Simulation summary

* Ti2ZnGa5 in Cmmm: HSE06 computed band gap Eg 0.00 eV
* In2GaPSb2 in P3m1: PBE0-1/3+SOC computed band gap Eg 0.92 eV
* Cs2SnCl2Br2 in I4/mmm: PBEsol computed band gap Eg 1.32 eV
* Hg2Zn4S3Se3 in P3m1, +2% strain applied along the [0001] axis: r²SCAN computed band gap Eg 0.83 eV
* Ca4MgSe5 in R-3m: DD-RSH-CAM+SOC computed band gap Eg 3.45 eV
* Au6LiAgZn4 in I4/mmm: PBEsol computed band gap Eg 0.00 eV
* AgNO3 in P21212: RS-DDH computed band gap Eg 4.24 eV
* Ba3Au2Zn2As4 in P-3m1: LDA computed band gap Eg 0.00 eV